Computed values

## calcium bismuth oxide CaBi₂O₅ (Pbca)
HSE06 with spin-orbit coupling results
E_g,dir − E_g (HSE06+SOC): 0.00 eV
HSE06 energy gap without minus with spin-orbit interaction: -0.02 eV

## GaB₄As₅ (I4̄m2)
HSE06 with spin-orbit coupling results
E_g,dir − E_g (HSE06+SOC): 0.00 eV
HSE06 energy gap without minus with spin-orbit interaction: 0.08 eV

## NaInS2 (R-3m)
HSE06 with spin-orbit coupling results
E_g,dir − E_g (HSE06+SOC): 0.23 eV
HSE06 energy gap without minus with spin-orbit interaction: 0.00 eV

## rubidium copper telluride RbCuTe (P6₃/mmc)
HSE06 with spin-orbit coupling results
E_g,dir − E_g (HSE06+SOC): 0.00 eV
HSE06 energy gap without minus with spin-orbit interaction: 0.18 eV

## sodium bismuth sulfide NaBiS₂ (R3̄m)
HSE06 with spin-orbit coupling results
E_g,dir − E_g (HSE06+SOC): 0.12 eV
HSE06 energy gap without minus with spin-orbit interaction: 0.62 eV

## MgBaSbF (P4/nmm)
HSE06 with spin-orbit coupling results
E_g,dir − E_g (HSE06+SOC): 0.00 eV
HSE06 energy gap without minus with spin-orbit interaction: 0.22 eV

## Mg5N2Te2 (Pbam)
HSE06 with spin-orbit coupling results
E_g,dir − E_g (HSE06+SOC): 0.00 eV
HSE06 energy gap without minus with spin-orbit interaction: 0.14 eV

## Th₂CsAsP₂ (P3̄m1)
HSE06 with spin-orbit coupling results
E_g,dir − E_g (HSE06+SOC): 0.13 eV
HSE06 energy gap without minus with spin-orbit interaction: 0.11 eV

## potassium palladium sulfide K₂Pd₃S₄ (Fmmm)
HSE06 with spin-orbit coupling results
E_g,dir − E_g (HSE06+SOC): 0.16 eV
HSE06 energy gap without minus with spin-orbit interaction: 0.00 eV

## Au3VTe4 (P-43m)
HSE06 with spin-orbit coupling results
E_g,dir − E_g (HSE06+SOC): 0.44 eV
HSE06 energy gap without minus with spin-orbit interaction: 0.10 eV

## calcium magnesium cadmium phosphide CaMgCdP₂ (P3m1)
HSE06 with spin-orbit coupling results
E_g,dir − E_g (HSE06+SOC): 0.05 eV
HSE06 energy gap without minus with spin-orbit interaction: 0.02 eV

## BeTe (P63mc)
HSE06 with spin-orbit coupling results
E_g,dir − E_g (HSE06+SOC): 0.83 eV
HSE06 energy gap without minus with spin-orbit interaction: 0.32 eV

## Cu2AuTaTe4 (P-42m)
HSE06 with spin-orbit coupling results
E_g,dir − E_g (HSE06+SOC): 0.76 eV
HSE06 energy gap without minus with spin-orbit interaction: 0.17 eV

## strontium tin arsenide SrSnAs₂ (C2/c)
HSE06 with spin-orbit coupling results
E_g,dir − E_g (HSE06+SOC): 0.00 eV
HSE06 energy gap without minus with spin-orbit interaction: 0.06 eV

## gallium aluminum phosphide GaAl₄P₅ (Cmc2₁)
HSE06 with spin-orbit coupling results
E_g,dir − E_g (HSE06+SOC): 0.36 eV
HSE06 energy gap without minus with spin-orbit interaction: 0.02 eV

## indium tin selenide In₄SnSe₄ (I4̄)
HSE06 with spin-orbit coupling results
E_g,dir − E_g (HSE06+SOC): 0.00 eV
HSE06 energy gap without minus with spin-orbit interaction: 0.14 eV

## Hf₅CO₈ (P3̄m1)
HSE06 with spin-orbit coupling results
E_g,dir − E_g (HSE06+SOC): 0.54 eV
HSE06 energy gap without minus with spin-orbit interaction: 0.06 eV

## Al₂CTe (I4̄2d)
HSE06 with spin-orbit coupling results
E_g,dir − E_g (HSE06+SOC): 0.00 eV
HSE06 energy gap without minus with spin-orbit interaction: 0.13 eV

## ScNa₂SbTe₄ (P2/m)
HSE06 with spin-orbit coupling results
E_g,dir − E_g (HSE06+SOC): 0.07 eV
HSE06 energy gap without minus with spin-orbit interaction: 0.09 eV

## α-SnO (P4/nmm)
HSE06 with spin-orbit coupling results
E_g,dir − E_g (HSE06+SOC): 2.32 eV
HSE06 energy gap without minus with spin-orbit interaction: 0.01 eV

## Cu2O (Pn-3m)
HSE06 with spin-orbit coupling results
E_g,dir − E_g (HSE06+SOC): 0.00 eV
HSE06 energy gap without minus with spin-orbit interaction: 0.11 eV

## AlTe (P63/mmc)
HSE06 with spin-orbit coupling results
E_g,dir − E_g (HSE06+SOC): 1.01 eV
HSE06 energy gap without minus with spin-orbit interaction: 0.09 eV